Computed values

DFT (PBEsol) run on rhombohedral CdSnAsSb in No. 160, In dopant on a Cd site, 1 in 7 (remark: doubtful) finished: substitution energy = -0.10 eV
MACE-MPA-0 (machine-learned potential) run on monoclinic Cu2Ga2SeTe3 in No. 8 finished: average volume per atom = 27.0 Å^3/atom
HSEsol run on Cs2PuO2Cl4 in C2/m finished: net magnetization = 0.22 μB per atom
SevenNet-l3i5+D3(BJ) (machine-learned potential) run on ordered HfS1.75Se0.25, neutral vacancy on the S sublattice (site 4 of 7) in a sheet, 36-atom cell, from the pure elements finished: ΔEf = 2.72 eV